DFT results

| Crystal | Space group | Theory | Bulk modulus [GPa] | observed |
|---|---|---|---|---|
| tetragonal Sn | I4/mmm | DFT-PBEsol | 39 | Sn (β, I41/amd): bulk modulus 58.2 GPa (293 K) |
| rutile GeO$_2$ | - | MACE-MPA-0 (machine-learned potential) | 204 | bulk modulus 257.6 GPa (rutile, ultrasonics) |
| hexagonal RuLiN | P6$_3$mc | DFT-PBE | 101 | - |
| trigonal SnGe$_2$SeTe$_2$ | P3m1 | PET-OMAD-S (machine-learned potential) | 40 | - |